Calculated properties

## Mg at the Σ11 (113)[1-10] symmetric tilt grain boundary in fcc Cu, substituting for Cu, 1.18 solute atoms per nm²
r²SCAN + Landauer transport results
remark: this method missed its lab check on pure metals' clean boundaries; may not be converged
increase in resistance-area product over the clean boundary: 0.0071 fΩ m²
Sharvin-corrected specific resistance: 0.0721 fΩ m²
R̄: 7.56 %
Landauer–Büttiker conductance per unit area: 1.048 ×10¹⁵ S/m²